Compound & System & Functional & Remark & E − E(bulk P42/mnm rutile + free H$_2$O) at 0 K [meV per cation] & Bulk energy of the corresponding polymorph with respect to rutile (P42/mnm) [meV per cation] \\
\hline
a free-standing (112) film of 6 cation layers cut from anatase (I41/amd) TiO2 & with 1 H2O taken up on each face per 29 Å² cell & PBEsol on r²SCAN+rVV10 geometries & not checked against measurements; these methods wrongly put other TiO2 phases below rutile & 2.1 & -63.4 \\